Calculated properties

orthorhombic As3CdCsZn3 (Pmm2), neutral interstitial cadmium, 32-atom cell, μ_i = μ_i(pure element) by r2SCAN meta-GGA (remark: doubtful) → formation enthalpy 2.53 eV